Simulation summary

When Fe3ZnH (space group Pm-3m) is calculated with r2SCAN meta-GGA, the magnetic moment per atom is 1.44 μB/atom.
When ordered In0.4Al0.6F3 (space group P-6m2, No. 187) is calculated with r2SCAN meta-GGA, the magnetic moment per atom is 0.00 μB/atom.
We ran r2SCAN+rVV10 on Rb2Pb2O3 (space group R32, No. 155) and found that its mass per unit volume is 6.31 g/cc, its energy relative to the most stable decomposition products is 29 meV per atom and its cohesive energy per atom is 3.74 eV atom⁻¹.
When Cs5CuBi2 (space group R-3m, No. 166) is calculated with r2SCAN meta-GGA, the magnetic moment per atom is 0.00 μB/atom.
When MgNiSi (space group Pnma, No. 62) is calculated with r2SCAN meta-GGA, the elastic shear modulus is 61 GPa and the Young modulus is 156 GPa.
We ran r2SCAN meta-GGA on SrAlGe (space group P6_3/mmc, No. 194) and found that its atomic volume is 25.5 Å3/atom.
We ran HSE06 hybrid DFT on RbNaGeF6 (space group F-43m, No. 216) and found that its calculated min. direct gap is 8.62 eV.
When trirutile NiTa2O6 is calculated with DFT (PBE), the mass per unit volume is 8.24 g/cc, the energy relative to the most stable decomposition products is 35 meV per atom and the cohesive energy per atom is 6.78 eV atom⁻¹.
We ran r2SCAN meta-GGA on UFe2P2 (space group I4/mmm, No. 139) (spin polarisation off) and found that its E_form is -0.65 eV atom⁻¹.
We ran r2SCAN meta-GGA on Ca3La2Pb3 (space group P6_3/mcm, No. 193) and found that its mass per unit volume is 6.04 g/cc, its energy relative to the most stable decomposition products is 26 meV per atom, its cohesive energy per atom is 3.57 eV atom⁻¹ and its total DOS at the Fermi energy is 0.15 per eV per atom.
When Ba2H3PO4(HPO3)2 (space group P1) is calculated with HSE06 hybrid DFT, the calculated band gap E_g is 7.32 eV.
When ordered Zr0.2Ti0.8N (space group R-3m, No. 166) is calculated with r2SCAN meta-GGA, the atomic volume is 10.0 Å3/atom.
We ran DFT (PBE) on CuReO4 (space group I-4, No. 82) and found that its magnetic moment per atom is 0.00 μB/atom.
When La2InSe4Cl (space group C2/m) is calculated with r2SCAN+rVV10, the magnetic moment per atom is 0.00 μB/atom.
When LuFeCo (space group Imma) is calculated with DFT (PBE), the maximum local magnetic moment is 2.22 Bohr magnetons, the volume magnetization μ_0M is 0.75 T, the spin polarization ratio at the Fermi energy (absolute value) is 53 % and the energy of the lowest non-ferromagnetic order relative to the ferromagnetic state is 62 meV per magnetic atom.
We ran r2SCAN+U on Ni5W2O12 (space group R-3, No. 148) and found that its mass per unit volume is 7.19 g/cc, its energy relative to the most stable decomposition products is 70 meV per atom and its total DOS at the Fermi energy is 0.16 per eV per atom.
We ran r2SCAN+U on Rb4ScCr2F12 (space group I4_1md, No. 109) and found that its mass per unit volume is 3.95 g/cc and its energy relative to the most stable decomposition products is 31 meV per atom.
When AgMn2FeSe4 (space group P-42m, No. 111) is calculated with r2SCAN meta-GGA, the magnetic moment per atom is 0.00 μB/atom.
When NaNiF4 (space group Immm, No. 71) is calculated with r2SCAN+U, the mass per unit volume is 3.45 g/cc and the energy relative to the most stable decomposition products is 57 meV per atom.
When K2HgSnTe4 (space group I-42m) is calculated with r2SCAN meta-GGA, the mass per unit volume is 5.36 g/cc and the energy relative to the most stable decomposition products is -15 meV per atom.
We ran r2SCAN+rVV10 on KVCl3 (space group P6_3/mmc, No. 194) and found that its mass per unit volume is 2.72 g/cc and its cohesive energy per atom is 3.96 eV atom⁻¹.
We ran r2SCAN meta-GGA on BaPbFe2O5 (space group C2) and found that its maximum local magnetic moment is 3.49 Bohr magnetons, its volume magnetization μ_0M is 0.00 T and its energy of the lowest non-ferromagnetic order relative to the ferromagnetic state is -355 meV per magnetic atom.
We ran r2SCAN+rVV10 on ordered PbTe0.5Se0.5 (space group Pm, No. 6) and found that its atomic volume is 32.1 Å3/atom.
We ran DD-r2SCANH with spin-orbit coupling on NaAcO2 (space group Pnma) and found that its calculated band gap E_g is 5.21 eV.